DFT results

crystal; space group; method; result
AgF2; #64; DFT (r2SCAN); "mh* (∥ c) 2.0 m_e; effective hole mass parallel to a 4.5 m_e; b-axis hole effective mass 6.1 m_e"
Ca2SiS4; #70; DFT (r2SCAN); "effective hole mass parallel to a 0.80 m_e; b-axis hole effective mass 1.1 m_e; mh* (∥ c) 1.1 m_e"
Na3Cr3SiSe8; #166; DFT (r2SCAN); "effective mass of holes in the a–b plane 0.58 m_e; mh* (∥ c) 18 m_e"
C11H8Cl2N2OZn; #15; r²SCAN+rVV10; "effective mass of holes at 4° to the c-axis 2.5 m_e; b-axis hole effective mass 4.9 m_e; mh* (4° from a*) 13 m_e"
gamma-PdCl2; -; r²SCAN+rVV10; "b-axis hole effective mass 1.1 m_e; effective mass of holes at 5° to the c-axis 1.7 m_e; mh* (5° from a*) 2.6 m_e"
LiSc(IO3)4; #2; r²SCAN+rVV10; "hole mass mh at 5 degrees from [111] 2.0 m_e; hole mass mh at 25 degrees from [1−10] 3.1 m_e; hole mass mh at 15 degrees from [11−1] 7.8 m_e"
KCaVCl6; #163; r²SCAN+U+rVV10; effective mass of holes in the a–b plane 9.6 m_e
Tl3YBi2Se6; #12; r²SCAN+rVV10; "valence-band hole effective mass at an angle of 7° to the reciprocal axis c* 0.54 m_e; hole mass 7° off the a-axis 1.0 m_e; b-axis hole effective mass 1.3 m_e"
Sc3AlO6; #36; DFT (r2SCAN); "mh* (∥ c) 1.1 m_e; effective hole mass parallel to a 5.5 m_e; b-axis hole effective mass 9.6 m_e"
Rb2AgBrCl3; #38; r²SCAN+rVV10; "mh* (∥ c) 2.2 m_e; b-axis hole effective mass 4.5 m_e"
CaPdF4; P21/c; DFT (r2SCAN); "mh* (11° from a*) 4.2 m_e; effective mass of holes at 11° to the c-axis 7.8 m_e; b-axis hole effective mass 8.3 m_e"
Zr4O5N2; #108; DFT (r2SCAN); "effective mass of holes in the a–b plane 4.0 m_e; mh* (∥ c) 0.94 m_e"